PBEsol on r²SCAN+rVV10 geometries gives a ferroelectric Pca2_1 Hf₀.₅Zr₀.₅O₂(001) film sandwiched between W(110) electrodes under short-circuit conditions (8 cation planes thick, ordered alloy, bcc W strained to fit the film, abrupt single-domain model, polarization counted from cubic fluorite, with Nb in place of the metal of the electrode's first plane at its top interface, polarized toward the top interface) (remark: not checked against measurements) an E⊥ in the film (normal to the film plane, negative if opposing P) of -1.1 MV/cm. RPBE predicts that Al grain boundary diffusion along the Σ9 (221)[11̄0] symmetric tilt boundary in fcc Ir (remark: the same calculation in r2SCAN missed its lab check) has an E_seg relative to the most stable bulk Ir site (negative = bound) of -0.13 eV. DFT-r2SCAN gives the (V(O)–Ti(Hf)) defect complex in monoclinic hafnium(IV) oxide (in its lowest form at each charge) (remark: the supercell may bias an open shell's anisotropy; not checked against measurements) a lowest eigenvalue of the elastic dipole tensor in charge state 0 (positive for lattice expansion) of -7.4 eV, an intermediate eigenvalue of the elastic dipole tensor in charge state 0 (positive for lattice expansion) of -4.0 eV and an elastic dipole tensor, max. principal value (q = 0, > 0 for expansion) of -2.3 eV. DFT-HSE06 gives the (Zn(Ga)–Ca(Ga)) defect complex in beta-gallium sesquioxide (charge -1, spin 1/2, on the Ga site with 4 O at a mean 1.84 Å and the Ga site with 6 O at a mean 2.00 Å, about C1 symmetry, nucleus: Ga with 4 O at 1.81 to 1.86 Å, 1.86 Å from the atom with the most spin) (remark: the isotropic part lacks core polarization) a principal value of A(⁶⁹Ga) closest to zero of -76.0 MHz, a ⁶⁹Ga A-tensor eigenvalue of intermediate magnitude of -77.8 MHz and a principal value of A(⁶⁹Ga) with the greatest magnitude of -80.1 MHz. r²SCAN+rVV10 predicts that the reaction Zr(NMe3)* + 4 F* → ZrF4(NMe3)(g) at the added Zr atom (originally bonded to 6 F) on β-ZrF₄(100) + 1 ZrF₄ unit (1.54 nm² cell) (remark: not checked against measurements) has a desorption energy of the volatile etch product of 2.38 eV. harmonic transition-state theory on rev-vdW-DF2 predicts that the decomposition of surface-bound CH₃CH₂I to surface-bound CH₂CH₂I and H on Ru(0001) with 11.8 coadsorbed F atoms per nm² (1.02 nm² cell) (remark: this method missed its lab check on clean surfaces' barriers; the barrier may be far too high, as the path may not begin at the reactant's lowest pose) has a 200 °C forward rate constant, log10(k/s⁻¹) of -6.4, a 300 °C forward rate constant, log10(k/s⁻¹) of -3.2, a 400 °C forward rate constant, log10(k/s⁻¹) of -1.0, a 300 °C reverse rate constant per site at unit coverages, log10(k/s⁻¹) of 12.0 and a log10 of the unblocked reaction probability per gas-surface encounter at 300 °C (no blocking by the layer) of -8.6. ωB97M-V/C-PCM//B3LYP-D4 predicts that the aqueous cleavage of the Si-Si bond of Si(SiH3)2F-SiH3 (a cluster model of silicon) by F⁻ with NH4⁺ (3 further explicit waters, etchant at 1 mol/L, its parts already together, associative path) (remark: this method missed its lab check; B3LYP-D4 and ωB97M-V disagree, so the saddle may be misplaced) has a ΔG‡ at 25 °C (maximum rise in G from the reactants or any prior minimum) of 76.0 kJ/mol and a log10 of the Eyring rate constant per bond (s⁻¹) at 25 °C and 1 M preassociated etchant of -0.5. PBEsol on HSE06 geometries gives vanadium (V, which isn't a vacancy) on La's site in hexagonal La2O3 [P-3m1] (charge +1, spin 1/2, about Cs symmetry, nucleus: O with 1 V at 1.77 Å and 3 La at 2.61 to 2.72 Å, 1.77 Å from the atom with the most spin, mean of 2 alike) an isotropic hyperfine parameter a for ¹⁷O of 3.49 MHz, a ¹⁷O anisotropic hfi parameter (A∥ − a)/2 of -2.04 MHz, an electric quadrupole interaction constant eQV_zz/h of O-17 of 0.81 MHz and a net spin within the atom's Voronoi cell of -0.010 electrons. DFT-r2SCAN predicts that Ta on the Al site at the coincidence interface between NiAl(110) and O-terminated α-quartz SiO₂(0001) (substituting for Al 1.0 Å from the interface plane, one solute atom per 1.74 nm², matched at 15:8 surface cells, rotated by 30°, SiO2 strained by 2.9% and 0.8%) (remark: not checked against measurements; an idealized interface, with no sites tried inside the SiO2; the partner has distorted) has a segregation energy E_seg (zero: solute substituting in bulk NiAl, negative: bound) of -0.76 eV. DFT-r2SCAN predicts that the recoil ejection of SO from the surface of one-layer MoS₂ bearing 8.6 added O atoms per nm² (kick along the outward normal to the group SO as a whole, which has 2 S-O bonds to the surface and whose S lies 3.25 Å below the highest atom, 1.40 nm² cell at 0 K) (remark: not checked against measurements) has an E_removal (neutral SO to infinite separation, unrelaxed) of 4.57 eV. r²SCAN + T-matrix and Boltzmann transport gives interstitial N in wurtzite BeO [P63mc] (charge -1, no free-carrier scattering, 1e20 defects/cm³) (remark: this method missed its lab check on dopants that give free carriers; the defect's scattering is probably a little low) a ⟨τph-def⁻¹⟩ at 3 THz of 2.9 ns⁻¹, a ⟨τph-def⁻¹⟩ at 4 THz of 12 ns⁻¹, a ⟨τph-def⁻¹⟩ at 6 THz of 220 ns⁻¹, a ⟨τph-def⁻¹⟩ at 8 THz of 160 ns⁻¹, a ⟨τph-def⁻¹⟩ at 12 THz of 130 ns⁻¹ and a ⟨τph-def⁻¹⟩ at 16 THz of 120 ns⁻¹. DD-r²SCAN gives a vacancy of Ge in alpha-quartz GeO2 [P3121] (net spin 1 μB at charge -1 and 0 μB at charge -2, in a metastable form at charge -1) (remark: one charge is never the lowest (negative U)) an E(2−/−) - E_VBM of 4.91 eV and an E_CBM - E(2−/−) of 2.91 eV. TASK predicts that missing O atom with Cl added, near the boundary of amorphous HfO₂ on amorphous SiO₂ (2.7 Å into the amorphous HfO2 from interface 1) (remark: one site in one model; the glass itself may hold the carrier; the same calculation in HSE06 missed its lab check) has an Et − Ev (0/-1), a-HfO₂ of 4.42 eV and an Et − Ev (-1/-3), a-HfO₂ of 4.51 eV. optB88-vdW//rev-vdW-DF2 predicts that the surface reaction SiI₂N(CH₃)₂_ads → N(CH₃)₂_ads + SiI₂_ads on Mo₅Si₃(110), Si termination (remark: the same calculation in rev-vdW-DF2 missed its lab check) has an intrinsic activation energy of the surface step, from the adsorbed reactant of 0.51 eV. DFT-r2SCAN gives a regular Si-Si bond with added H and Cl near the interface of SiO2 on Si0.75Ge0.25(001) strained to Si (1.6 Å into the Si0.75Ge0.25 from interface 1) (remark: one site in one model; this method missed its lab check) a Si-H bond length, charge state 0 of 1.495 Å, a harmonic Si–H stretching wavenumber in charge state 0 of 2099 cm-1, a Si-H stretch wavenumber with anharmonic correction, charge 0 of 2016 cm-1, a harmonic Si–deuterium stretch wavenumber, q = 0 of 1510 cm-1 and an anharmonic Si–D stretching-mode wavenumber (q = 0) of 1467 cm-1. HSE06 ΔSCF on r²SCAN geometries gives an In atom (with a share of the trapped electrons; neighbours O at 2.18, 2.20, 2.29, 2.33 and 2.41 Å; nearest metal In at 3.11 Å; 1.89 Å from the defect) at an O vacancy with one H 2.6 Å away (charge -1; as H on metal; the missing O was bonded to 2 In and 1 Zn; the metals nearest to the vacant site are In at 1.5 Å, In at 1.9 Å, Zn at 3.3 Å, Zn at 3.4 Å and Zn at 3.5 Å) in amorphous InGaZnO4 of low density (5.53 g/cm³) (remark: not checked against measurements; a learned potential made the glass; the structure isn't a minimum in HSE06; metals trap two of the electrons, and in HSE06 such forms are almost never as stable as charge +1; without the cell's charged background, about 0.2 eV higher per unit of positive charge) a XPS chemical shift ΔEb of the In 3d level relative to its mean in the defect-free film of 0.03 eV. RPBE predicts that hexagonal dipalladium silicide [P6̄2m] (Fe2P-type structure, in shear on (01-10) along [0001], other stresses relaxed) (remark: past the first instability in r2SCAN) has a true (Cauchy) shear stress when sheared by 10.5% of 8.62 GPa, a true (Cauchy) shear stress when sheared by 14% of 10.6 GPa, a true (Cauchy) shear stress when sheared by 15.8% of 11.3 GPa, a true (Cauchy) shear stress when sheared by 16.7% of 11.5 GPa, a true (Cauchy) shear stress when sheared by 17.5% of 11.3 GPa and a true (Cauchy) shear stress when sheared by 17.9% of 10.9 GPa. DFT-HSE06 predicts that Br(Te) in monoclinic BiSbTe₃ [P2/m] (an ordered alloy, on the 1e site with 2 Sb + 4 Bi neighbours at a mean 3.23 Å) (remark: a further charge may be stable; this method missed its lab check) has a maximum stable charge state of 1 e and a lower limit of the stable charge states of 0.00 e. rev-vdW-DF2 gives the reaction cyclo[CCCCCHCH]* → CCCHCHCC* on Si/Ti-terminated Ti₅Si₃(0001) (remark: the program warned about an electronic state) a breaking C–C bond length in the transition state of 2.54 Å, an absolute value of the transition-state imaginary frequency, frozen slab of 69 cm-1, a transition-state net Bader charge of the adsorbate of -2.53 e and a change in forward activation energy on including zero-point energy of -0.07 eV. HSE06 on r²SCAN geometries predicts that an O atom (bonded to 3 In at 2.09 to 2.15 Å) in amorphous In2O3 (defect-free, quenched sample 5) (remark: such values missed their lab check; a learned potential made the glass) has a ¹⁷O QCC (C_Q) of 4.83 MHz. DFT-HSE06 gives Os(Sn) in rutile tin(IV) oxide (net spin 2 μB at charge +2 and 3 μB at charge +1, in a metastable form at charge +2) (remark: such barriers missed their lab check, and real ones can be far lower) a ΔEb for electron capture, q = +2 (classical, from potential energy curves along the configuration coordinate) of 0.37 eV, an activation barrier for capture of an electron at charge +2, Marcus model of 0.45 eV, a classical hole trapping barrier from configuration-coordinate potential energy curves, defect charge +1 before capture of 0.00 eV and a hole capture barrier from Marcus theory (initial charge state +1) of 0.00 eV. DFT-r2SCAN predicts that an O atom (bonded to 1 Ga and 2 Zn; 2.42 Å from the defect) at interstitial H (charge -1; as H on metal; nearest metals Zn at 1.6 Å, Ga at 1.8 Å, Ga at 2.9 Å, Zn at 3.1 Å and Zn at 3.2 Å) in Ga-Zn-O in the amorphous phase (Ga:Zn at. ratio 2:1) (remark: such values missed their lab check; a learned potential made the glass; usually not the lowest form at this charge) has a ¹⁷O QCC (C_Q) of -3.23 MHz and an EFG tensor asymmetry of 0.31. r²SCAN on r²SCAN+rVV10 geometries gives a C atom (bonded to H and 2 C; one of 2 alike) of intact adsorbed pyridine on unpassivated Si(111) surface in the 2×2 adatom–rest-atom structure (coverage 0.65 per nm²) (remark: the real surface's full reconstruction is left out) a ground-state q_Bader(C) of 0.02 e, a Bader charge on core-ionised C, counting the hole's positive charge of -1.22 e and a Bader electrons gained by the adsorbate upon core-hole creation (overestimates the charge transfer) of 0.39. PBEsol at r²SCAN's lattice gives the (B(Ga)–B(Ga)) defect complex in wurtzite gallium mononitride [P6₃mc] (charge +1, C1 symmetry, local vibrational mode: the 2nd highest of 13 found about its light atoms) (remark: further local modes may be missing) a harmonic wavenumber ν̃ of 929 cm-1. LC-ωPBE-D3(BJ)/SMD//B3LYP-D4 gives OH⁻ attack on the Si-O bond of Si(OH)₃-OH in water (4 further explicit waters, etchant at 1 mol/L, associative path) (remark: this method missed its lab check) a ΔG‡ at 25 °C (maximum rise in G from the reactants or any prior minimum) of 49.7 kJ/mol and a lg(k/s⁻¹) per bond from Eyring theory at 25 °C and c(etchant) = 1 mol/L of 4.1. r²SCAN ΔSCF on HSE06 geometries predicts that an O atom (bonded to 1 Ga at 1.89 Å and 2 In at 2.06 to 2.12 Å; 4.4 Å from the defect's centre; 4.4 Å into the amorphous InGaZnO4 from the interface) at C on O's site with added H (charge +5; 2.7 Å into the amorphous InGaZnO4 from the interface) in a stack of amorphous Al2O3 on amorphous InGaZnO4 (remark: atoms' shifts narrowly missed their lab check; one small model of the interface; includes a wider rearrangement of the stack; atoms move off their sites) has an O 1s core-level shift (CLS) referenced to the same atom in the defect-free cell of 0.84 eV. HSE06 on r²SCAN geometries gives AlAs (F-43m) with C on 6.25% of the As sites (1.4×10²¹ cm⁻³) (periodic array of neutral dopants, at the undoped r2SCAN lattice, no spin-orbit coupling) (remark: this method missed its lab check) an optical m* for p-type carriers of 0.552 m0 and a plasma energy Ep without background dielectric screening of 1.85 eV. DFT-r2SCAN gives Tc on the Zn site in wurtzite OZn [P6₃mc] (net spin 2 μB at charge +3 and 1 μB at charge +2) (remark: the spin is unsure; such values missed their lab check) a reorganisation energy λ for q = +3, starting at the q = +2 equilibrium geometry of 0.71 eV, a Huang–Rhys factor in charge state +3, starting from the geometry of charge state +2 of 19, an effective mode energy in charge state +3, one-dimensional +3/+2 configuration coordinate of 32 meV and an effective mode energy in charge state +2, one-dimensional +3/+2 configuration coordinate of 32 meV. harmonic transition-state theory on optB88-vdW//rev-vdW-DF2 gives the reaction Si3H8* → SiH3SiH2SiH2* + H* on Si-terminated MnP-type RhSi(011) (axes b < a < c) precovered with 4.4 CH2CHCH2 per nm² (1.58 nm² cell) (remark: the same calculation in rev-vdW-DF2 missed its lab check on clean surfaces' barriers; a bond is so stretched that an adsorbate may be little more than its pieces; the layer rearranges into a higher form than its reference, and a lower one may exist) a 300 °C reverse rate constant per site at unit coverages, log10(k/s⁻¹) of -8.1. PBEsol ΔSCF on r²SCAN geometries gives Hf(In) in zincblende indium monophosphide [F4̄3m] (charge +1, atom: In with 4 P at 2.55 to 2.60 Å, 4.2 Å from the defect) (remark: such values missed their lab check, which had only other elements; one k-point can split like atoms by about 0.3 eV) an In 3d core-level shift relative to the perfect crystal of 0.27 eV. RPBE-D3//r²SCAN+rVV10 predicts that atomic N adsorbed on α-cristobalite SiO2(101) with 4.9 Cl per nm² (coverage 0.61 per nm²) (remark: not checked against measurements; at best metastable, as a reacted form is lower in r2SCAN+rVV10) has an E_slab+ads − E_slab − E_ads,free of -0.08 eV and an adsorption energy using one-half the total energy of free N₂ as the zero of 4.98 eV. HSE06 on r²SCAN geometries predicts that an In atom (bonded to 5 O at 2.03 to 2.23 Å) in In-Ga-O in the amorphous phase (In:Ga at. ratio 1:1) (defect-free, quenched sample 5) (remark: such values missed their lab check, which had only other elements; a learned potential made the glass) has a ¹¹⁵In quadrupolar coupling constant C_Q of -132 MHz.